Computed values

At the r2SCAN+rVV10//rev-vdW-DF2 level, the surface reaction Co(TMEDA)Cl2(ads) + AlI2(ads) → Co(TMEDA)Cl(ads) + AlClI2(ads) on CoAl(110) with Al/Co termination (tmeda: tetramethylethylenediamine) (remark: the same calculation in rev-vdW-DF2 missed its lab check; the energy of spin polarization is rev-vdW-DF2's; a bond is so stretched that an adsorbate may be little more than its pieces; may be too high, as its change with spin is borrowed; the barrier may be far too high, as the path may not begin at the reactant's lowest pose; the slab's lower magnetic state isn't used; further bonds break past the saddle) shows an activation energy relative to the separately adsorbed reactants of 0.92 eV. At the optB88-vdW//rev-vdW-DF2 level, AlH(CH3)2Br* + TiBr3* → Al(CH3)2Br* + TiHBr3* on Al3Ti(110) (Al termination) (remark: the same calculation in rev-vdW-DF2 missed its lab check; the program warned about an electronic state; the path may rise further; only an estimate, as no saddle converged; further bonds break past the saddle) shows an activation energy relative to the separately adsorbed reactants of 0.59 eV. According to optB88-vdW//rev-vdW-DF2, the elementary step *EtCp + *O → *cyclo[C(CHCH3)CHCHCHCH] + *OH over Ru(0001) (remark: the same calculation in rev-vdW-DF2 missed its lab check) has an activation energy relative to the separately adsorbed reactants of 1.32 eV. According to optB88-vdW//rev-vdW-DF2, the reaction Cu(Me-amd)* + H* → Cu* + HMe-amd* on Cu(111) (HMe-amd: N,N'-dimethylacetamidine, Me-amd: N,N'-dimethylacetamidinate) (remark: the same calculation in rev-vdW-DF2 missed its lab check; the saddle is only one stage's, and another may be higher; DFT didn't follow the whole path) has an activation energy relative to the separately adsorbed reactants of 0.79 eV. According to optB88-vdW//rev-vdW-DF2, CHCHCHC* + O* → CCHCHC* + OH* on Mo(110) (remark: the same calculation in rev-vdW-DF2 missed its lab check) has an activation energy relative to the separately adsorbed reactants of 1.40 eV. At the optB88-vdW//rev-vdW-DF2 level, the surface reaction NH2* + O* ⟶ NH* + OH* on the Co/Si-terminated CoSi(100) slab (remark: the same calculation in rev-vdW-DF2 missed its lab check) shows an activation energy relative to the separately adsorbed reactants of 1.19 eV. At the rev-vdW-DF2 level, Ir(CH2CHCH2)* + O* → Ir(CH2CHCH)* + OH* on Ir(211) (remark: this method missed its lab check) shows an activation energy relative to the separately adsorbed reactants of 1.40 eV. According to r2SCAN+rVV10//rev-vdW-DF2, the reaction SiCl* + H* → HCl* + Si* on Si-terminated CoSi2(111) (remark: the same calculation in rev-vdW-DF2 missed its lab check) has an activation energy relative to the separately adsorbed reactants of 2.30 eV. According to rev-vdW-DF2, the *Al(CH3CH(CH2)CH3)2 + *IrCl(CO)3 → *Al(CH3CH(CH2)CH3)2Cl + *Ir(CO)3 step over the Al–Ir-terminated IrAl (110) facet (remark: this method missed its lab check; only an estimate, as no saddle converged; the top lies below the separated reactants or products) has an activation energy relative to the separately adsorbed reactants of -0.04 eV. According to RPBE//rev-vdW-DF2, the reaction NH3* + I* → NH2* + HI* on Ni-terminated δ-Ni2Si(100) (axes b < a < c) has an activation energy relative to the separately adsorbed reactants of 2.08 eV. According to rev-vdW-DF2, NH3* + O* → NH2* + OH* on Rh(111) (remark: this method missed its lab check; a lower minimum lies just before the saddle) has an activation energy relative to the separately adsorbed reactants of 1.04 eV. According to r2SCAN+rVV10//rev-vdW-DF2, MoCl5* + SiCl3* → MoCl4* + SiCl4* on Mo3Si(110) (Si termination) (remark: the same calculation in rev-vdW-DF2 missed its lab check; the top lies below the separated reactants or products) has an activation energy relative to the separately adsorbed reactants of 0.80 eV. At the RPBE//rev-vdW-DF2 level, the reaction Al(CH3CH(CH2)CH3)2* + TiCl4* → Al(CH3CH(CH2)CH3)2Cl* + TiCl3* on Al-terminated γ-TiAl(110) (remark: may include the slab's own magnetism; the program warned about an electronic state; a lower minimum lies just before the saddle) shows an activation energy relative to the separately adsorbed reactants of 0.44 eV. At the optB88-vdW//rev-vdW-DF2 level, the reaction Sc(Cp)* + H* → Sc* + CpH* on Al/Sc-terminated Al3Sc(111) (remark: the same calculation in rev-vdW-DF2 missed its lab check; the saddle is only one stage's, and another may be higher; DFT didn't follow the whole path) shows an activation energy relative to the separately adsorbed reactants of 2.79 eV. According to RPBE//rev-vdW-DF2, the reaction Ta((CH3)3CN)(N(CH3)2)3(NH)* + H* → Ta((CH3)3CN)(N(CH3)2)2(NH)* + HN(CH3)2* on N-terminated ε-TaN(10-11) (remark: a much lower path may exist) has an activation energy relative to the separately adsorbed reactants of 2.50 eV. According to optB88-vdW//rev-vdW-DF2, the reaction Mo(Cp)* + H* → Mo* + CpH* on Mo/Si-terminated tetragonal MoSi2(110) (remark: the same calculation in rev-vdW-DF2 missed its lab check; the saddle has no imaginary mode on a rigid slab; the saddle is only one stage's, and another may be higher; DFT didn't follow the whole path) has an activation energy relative to the separately adsorbed reactants of 2.12 eV.